Computed values

Within LDA, polar Pca2₁ ZrO₂ with cation-site fractions of 12.5% Sc and 6.25% W (0 GPa, one Zr₂₆Sc₄W₂O₆₄ quasirandom supercell, spatially uniform +P to −P switching, cross-plane oxygen motion through Pbcm) (remark: the same calculation in r2SCAN+rVV10 missed its lab check; real films switch at far lower fields) is found to have a homogeneous-switching coercive field from the path's steepest slope, forward of 15.5 MV/cm and an intrinsic coercive field for backward switching, from the steepest slope of the energy path of 16.7 MV/cm.
polar Pca2₁ HfO₂ with cation-site fractions of 6.25% Ba and 6.25% W (0 GPa, one Hf₂₈Ba₂W₂O₆₄ quasirandom supercell, spatially uniform +P to −P switching, cross-plane oxygen motion through Pbcm) was studied in LDA (remark: the same calculation in r2SCAN+rVV10 missed its lab check; real films switch at far lower fields), where its homogeneous-switching coercive field from the path's steepest slope, forward equals 16.7 MV/cm and its intrinsic coercive field for backward switching, from the steepest slope of the energy path equals 15.9 MV/cm.
Pca2₁ Hf₀.₅Zr₀.₅O₂ with 12.5% Sc on cation sites, compensated by vacancies on 3.12% of O sites (0% biaxially strained (111) film, disorder represented by a single Hf₁₄Zr₁₄Sc₄O₆₂ SQS, concerted polarization flip via Pbcm as the oxygens pass between cations from one side of their plane to the other) was studied in LDA (remark: the same calculation in r2SCAN+rVV10 missed its lab check; real films switch at far lower fields), where its homogeneous-switching coercive field from the path's steepest slope, forward equals 20.1 MV/cm and its intrinsic coercive field for backward switching, from the steepest slope of the energy path equals 18.1 MV/cm.
wurtzite ZnO alloyed with Li and Al at 8.33% and 8.33% of the cation sites, respectively (zero stress, single Zn₄₀Li₄Al₄O₄₈ SQS, homogeneous polarization switching via the nonpolar h-BN-like phase) was studied in PBEsol (remark: the same calculation in r2SCAN+rVV10 missed its lab check; real films switch at far lower fields), where its homogeneous-switching coercive field from the path's steepest slope, forward equals 15.7 MV/cm and its intrinsic coercive field for backward switching, from the steepest slope of the energy path equals 14.8 MV/cm.
w-GaN:In with In at 16.7% of cation sites (biaxially strained (0%) (0001) film, single Ga₄₀In₈N₄₈ SQS, coherent polarization reversal through the layered hexagonal phase) was studied in LDA (remark: the same calculation in r2SCAN+rVV10 missed its lab check; real films switch at far lower fields), where its homogeneous-switching coercive field from the path's steepest slope, forward equals 44.9 MV/cm and its intrinsic coercive field for backward switching, from the steepest slope of the energy path equals 44.8 MV/cm.
Within LDA, polar Pca2₁ Hf₀.₅Zr₀.₅O₂ with cation-site fractions of 6.25% Ba and 12.5% Ta (zero stress, single Hf₁₃Zr₁₃Ta₄Ba₂O₆₄ SQS, homogeneous polarization switching via the tetragonal phase) (remark: the same calculation in r2SCAN+rVV10 missed its lab check; real films switch at far lower fields) is found to have a homogeneous-switching coercive field from the path's steepest slope, forward of 13.2 MV/cm and an intrinsic coercive field for backward switching, from the steepest slope of the energy path of 13.9 MV/cm.
Pca2₁ HfO₂ with 6.25% Nd on cation sites, compensated by vacancies on 1.56% of O sites ((111) film, -2% biaxial strain, Hf₃₀Nd₂O₆₃ SQS cell, homogeneous polarization switching with polar and spacer layers interchanged) was studied in PBEsol (remark: the same calculation in r2SCAN+rVV10 missed its lab check; real films switch at far lower fields), where its homogeneous-switching coercive field from the path's steepest slope, forward equals 7.9 MV/cm and its intrinsic coercive field for backward switching, from the steepest slope of the energy path equals 8.5 MV/cm.
Within LDA, cation–anion codoped Pca2₁ HfO₂ (Y on 3.12% of cation sites, H on 1.56% of anion sites) (0 GPa, one Hf₃₁YO₆₃H quasirandom supercell, spatially uniform +P to −P switching, cross-plane oxygen motion through Pbcm) (remark: the same calculation in r2SCAN+rVV10 missed its lab check; real films switch at far lower fields) is found to have a homogeneous-switching coercive field from the path's steepest slope, forward of 17.9 MV/cm and an intrinsic coercive field for backward switching, from the steepest slope of the energy path of 17.9 MV/cm.
Pca2₁ ZrO₂ with 6.25% In on cation sites, compensated by vacancies on 1.56% of O sites (biaxially strained (0%) (111) film, single Zr₃₀In₂O₆₃ SQS, coherent polarization reversal through the tetragonal structure) was studied in r²SCAN+rVV10 (remark: this method missed its lab check; real films switch at far lower fields), where its homogeneous-switching coercive field from the path's steepest slope, forward equals 8.0 MV/cm and its intrinsic coercive field for backward switching, from the steepest slope of the energy path equals 8.6 MV/cm.
Within r²SCAN+rVV10, polar Pca2₁ Hf₀.₅Zr₀.₅O₂ with cation-site fractions of 12.5% Y and 6.25% Mo (zero stress, single Hf₁₃Zr₁₃Y₄Mo₂O₆₄ SQS, homogeneous polarization switching via the tetragonal phase) (remark: this method missed its lab check; the tetragonal structure is distorted; real films switch at far lower fields) is found to have a homogeneous-switching coercive field from the path's steepest slope, forward of 9.4 MV/cm and an intrinsic coercive field for backward switching, from the steepest slope of the energy path of 9.1 MV/cm.
Pca2₁ HfO₂ with 12.5% Gd on cation sites, compensated by vacancies on 3.12% of O sites ((111) film, -2% biaxial strain, Hf₂₈Gd₄O₆₂ SQS cell, homogeneous polarization switching with polar and spacer layers interchanged) was studied in PBEsol (remark: the same calculation in r2SCAN+rVV10 missed its lab check; includes an atom's hop to another site; real films switch at far lower fields), where its homogeneous-switching coercive field from the path's steepest slope, forward equals 11.5 MV/cm and its intrinsic coercive field for backward switching, from the steepest slope of the energy path equals 3.1 MV/cm.
Within r2SCAN, wurtzite AlN alloyed with B and Y at 4.17% and 4.17% of the cation sites, respectively (zero stress, single Al₄₄B₂Y₂N₄₈ SQS, homogeneous polarization switching via the nonpolar h-BN-like phase) (remark: the same calculation in r2SCAN+rVV10 missed its lab check; real films switch at far lower fields) is found to have a homogeneous-switching coercive field from the path's steepest slope, forward of 33.2 MV/cm and an intrinsic coercive field for backward switching, from the steepest slope of the energy path of 34.7 MV/cm.
wurtzite Zn0.67Mg0.33O with In on 12.5% of the cation sites and compensating vacancies on 6.25% of the cation sites (stress-free, one quasi-random Zn23Mg16In6O48 cell, uniform polarization reversal through the layered hexagonal structure) was studied in r²SCAN+rVV10 (remark: this method missed its lab check; real films switch at far lower fields), where its homogeneous-switching coercive field from the path's steepest slope, forward equals 2.1 MV/cm and its intrinsic coercive field for backward switching, from the steepest slope of the energy path equals 2.5 MV/cm.
Within LDA, Pca2₁ ZrO₂ with 6.25% Er on cation sites, compensated by vacancies on 1.56% of O sites (biaxially strained (+2%) (111) film, single Zr₃₀Er₂O₆₃ SQS, coherent polarization reversal through the tetragonal structure) (remark: the same calculation in r2SCAN+rVV10 missed its lab check; real films switch at far lower fields) is found to have a homogeneous-switching coercive field from the path's steepest slope, forward of 6.8 MV/cm and an intrinsic coercive field for backward switching, from the steepest slope of the energy path of 5.7 MV/cm.
Within r2SCAN, cation–anion codoped Pca2₁ Hf₀.₅Zr₀.₅O₂ (La on 3.12% of cation sites, H on 1.56% of anion sites) (0 GPa, one Zr₁₆Hf₁₅LaO₆₃H quasirandom supercell, spatially uniform +P to −P switching, cross-plane oxygen motion through Pbcm) (remark: the same calculation in r2SCAN+rVV10 missed its lab check; real films switch at far lower fields) is found to have a homogeneous-switching coercive field from the path's steepest slope, forward of 16.6 MV/cm and an intrinsic coercive field for backward switching, from the steepest slope of the energy path of 16.5 MV/cm.
Pca2₁ Hf₀.₅Zr₀.₅O₂ with 3.12% Sr on cation sites, compensated by vacancies on 1.56% of O sites ((001) film, +3% biaxial strain, Zr₁₆Hf₁₅SrO₆₃ SQS cell, homogeneous polarization switching with polar and spacer layers interchanged) was studied in r²SCAN+rVV10 (remark: this method missed its lab check; the path passes a structure below both polar states; real films switch at far lower fields), where its homogeneous-switching coercive field from the path's steepest slope, forward equals 23.5 MV/cm and its intrinsic coercive field for backward switching, from the steepest slope of the energy path equals 20.0 MV/cm.
polar Pca2₁ ZrO₂ with cation-site fractions of 6.25% Ca and 12.5% Ta (zero stress, single Zr₂₆Ta₄Ca₂O₆₄ SQS, homogeneous polarization switching via the tetragonal phase) was studied in LDA (remark: the same calculation in r2SCAN+rVV10 missed its lab check; real films switch at far lower fields), where its homogeneous-switching coercive field from the path's steepest slope, forward equals 10.1 MV/cm and its intrinsic coercive field for backward switching, from the steepest slope of the energy path equals 11.8 MV/cm.
Sn-doped polar orthorhombic ZrO₂ (Pca2₁) with Sn on 6.25% of cation sites (0% biaxially strained (111) film, disorder represented by a single Zr₃₀Sn₂O₆₄ SQS, concerted polarization flip via Pbcm as the oxygens pass between cations from one side of their plane to the other) was studied in r2SCAN (remark: the same calculation in r2SCAN+rVV10 missed its lab check; real films switch at far lower fields), where its homogeneous-switching coercive field from the path's steepest slope, forward equals 14.1 MV/cm and its intrinsic coercive field for backward switching, from the steepest slope of the energy path equals 14.5 MV/cm.
Within PBEsol, Pca2₁ HfO₂ with 6.25% Ca on cation sites, compensated by vacancies on 3.12% of O sites ((111) film, -2% biaxial strain, Hf₃₀Ca₂O₆₂ SQS cell, homogeneous polarization switching with polar and spacer layers interchanged) (remark: the same calculation in r2SCAN+rVV10 missed its lab check; real films switch at far lower fields) is found to have a homogeneous-switching coercive field from the path's steepest slope, forward of 9.1 MV/cm and an intrinsic coercive field for backward switching, from the steepest slope of the energy path of 5.8 MV/cm.
wurtzite GaN alloyed with Zn and Ti at 8.33% and 8.33% of the cation sites, respectively (biaxially strained (-2%) (0001) film, single Ga₄₀Zn₄Ti₄N₄₈ SQS, coherent polarization reversal through the layered hexagonal phase) was studied in r2SCAN (remark: the same calculation in r2SCAN+rVV10 missed its lab check; real films switch at far lower fields), where its homogeneous-switching coercive field from the path's steepest slope, forward equals 44.8 MV/cm and its intrinsic coercive field for backward switching, from the steepest slope of the energy path equals 43.8 MV/cm.
Within LDA, Ce-doped polar orthorhombic ZrO₂ (Pca2₁) with Ce on 6.25% of cation sites ((001) film, +3% biaxial strain, Zr₃₀Ce₂O₆₄ SQS cell, homogeneous polarization switching with polar and spacer layers interchanged) (remark: the same calculation in r2SCAN+rVV10 missed its lab check; real films switch at far lower fields) is found to have a homogeneous-switching coercive field from the path's steepest slope, forward of 26.5 MV/cm and an intrinsic coercive field for backward switching, from the steepest slope of the energy path of 25.6 MV/cm.
Within PBEsol, cation–anion codoped Pca2₁ Hf₀.₅Zr₀.₅O₂ (Sc on 3.12% of cation sites, H on 1.56% of anion sites) (zero stress, single Zr₁₆Hf₁₅ScO₆₃H SQS, homogeneous polarization switching via the tetragonal phase) (remark: the same calculation in r2SCAN+rVV10 missed its lab check; real films switch at far lower fields) is found to have a homogeneous-switching coercive field from the path's steepest slope, forward of 13.5 MV/cm and an intrinsic coercive field for backward switching, from the steepest slope of the energy path of 13.2 MV/cm.
Within LDA, Pca2₁ Hf₀.₂₅Zr₀.₇₅O₂ with 3.12% Mg on cation sites, compensated by vacancies on 1.56% of O sites (0 GPa, one Zr₂₄Hf₇MgO₆₃ quasirandom supercell, spatially uniform +P to −P switching, cross-plane oxygen motion through Pbcm) (remark: the same calculation in r2SCAN+rVV10 missed its lab check; real films switch at far lower fields) is found to have a homogeneous-switching coercive field from the path's steepest slope, forward of 15.0 MV/cm and an intrinsic coercive field for backward switching, from the steepest slope of the energy path of 15.1 MV/cm.
Within PBEsol, polar orthorhombic (Pca21) Hf0.5Zr0.5O2 with Mg on 6.25% of the cation sites and compensating vacancies on 3.12% of the O sites ((001) film at 0% biaxial strain, one quasi-random Hf15Zr15Mg2O62 cell, uniform polarization reversal with the polar and spacer layers swapping roles) (remark: the same calculation in r2SCAN+rVV10 missed its lab check; real films switch at far lower fields) is found to have a homogeneous-switching coercive field from the path's steepest slope, forward of 9.0 MV/cm and an intrinsic coercive field for backward switching, from the steepest slope of the energy path of 3.6 MV/cm.
wurtzite GaN alloyed with Ca and Nb at 33.3% and 16.7% of the cation sites, respectively (zero stress, single Ga₂₄Ca₁₆Nb₈N₄₈ SQS, homogeneous polarization switching via the nonpolar h-BN-like phase) was studied in r2SCAN (remark: the same calculation in r2SCAN+rVV10 missed its lab check; real films switch at far lower fields), where its homogeneous-switching coercive field from the path's steepest slope, forward equals 15.7 MV/cm and its intrinsic coercive field for backward switching, from the steepest slope of the energy path equals 18.3 MV/cm.
wurtzite AlN with Ca on 4.17% of the cation sites and Sn on 4.17% of the cation sites (stress-free, one quasi-random Al44Ca2Sn2N48 cell, uniform polarization reversal through the layered hexagonal structure) was studied in LDA (remark: the same calculation in r2SCAN+rVV10 missed its lab check; real films switch at far lower fields), where its homogeneous-switching coercive field from the path's steepest slope, forward equals 26.7 MV/cm and its intrinsic coercive field for backward switching, from the steepest slope of the energy path equals 27.0 MV/cm.
Within LDA, cation–anion codoped Pca2₁ Hf₀.₅Zr₀.₅O₂ (Y on 6.25% of cation sites, H on 3.12% of anion sites) (0 GPa, one Hf₁₅Zr₁₅Y₂O₆₂H₂ quasirandom supercell, spatially uniform +P to −P switching, cross-plane oxygen motion through Pbcm) (remark: the same calculation in r2SCAN+rVV10 missed its lab check; real films switch at far lower fields) is found to have a homogeneous-switching coercive field from the path's steepest slope, forward of 15.6 MV/cm and an intrinsic coercive field for backward switching, from the steepest slope of the energy path of 15.5 MV/cm.
wurtzite AlN with Ga on 4.17% of the cation sites and Y on 4.17% of the cation sites (stress-free, one quasi-random Al44Ga2Y2N48 cell, uniform polarization reversal through the layered hexagonal structure) was studied in r2SCAN (remark: the same calculation in r2SCAN+rVV10 missed its lab check; real films switch at far lower fields), where its homogeneous-switching coercive field from the path's steepest slope, forward equals 32.4 MV/cm and its intrinsic coercive field for backward switching, from the steepest slope of the energy path equals 32.5 MV/cm.
polar Pca2₁ ZrO₂ with cation-site fractions of 3.12% Ba and 3.12% W (0 GPa, one Zr₃₀BaWO₆₄ quasirandom supercell, spatially uniform +P to −P switching, cross-plane oxygen motion through Pbcm) was studied in r²SCAN+rVV10 (remark: this method missed its lab check; real films switch at far lower fields), where its homogeneous-switching coercive field from the path's steepest slope, forward equals 13.4 MV/cm and its intrinsic coercive field for backward switching, from the steepest slope of the energy path equals 15.1 MV/cm.
Hf₀.₅Zr₀.₅O₂ in the polar orthorhombic (Pca2₁) phase with anion-site N (3.12%) and compensating vacancies on 1.56% of the O sites (biaxially strained (-2%) (111) film, single Hf₁₆Zr₁₆O₆₁N₂ SQS, coherent polarization reversal through the tetragonal structure) was studied in PBEsol (remark: the same calculation in r2SCAN+rVV10 missed its lab check; the tetragonal structure is distorted; real films switch at far lower fields), where its homogeneous-switching coercive field from the path's steepest slope, forward equals 9.7 MV/cm and its intrinsic coercive field for backward switching, from the steepest slope of the energy path equals 6.5 MV/cm.
Pca2₁ HfO₂ with 6.25% Mg on cation sites, compensated by vacancies on 3.12% of O sites ((111) film, +2% biaxial strain, Hf₃₀Mg₂O₆₂ SQS cell, homogeneous polarization switching with polar and spacer layers interchanged) was studied in r²SCAN+rVV10 (remark: this method missed its lab check; another path to the same state is lower; real films switch at far lower fields), where its homogeneous-switching coercive field from the path's steepest slope, forward equals 16.0 MV/cm and its intrinsic coercive field for backward switching, from the steepest slope of the energy path equals 11.1 MV/cm.
Within r2SCAN, polar orthorhombic ZrO₂ (space group Pca2₁) (-2% biaxially strained (011) film, homogeneous polarization reversal by polar/spacer layer interchange) (remark: the same calculation in r2SCAN+rVV10 missed its lab check; real films switch at far lower fields) is found to have a homogeneous-switching coercive field from the path's steepest slope, forward of 9.2 MV/cm and an intrinsic coercive field for backward switching, from the steepest slope of the energy path of 9.2 MV/cm.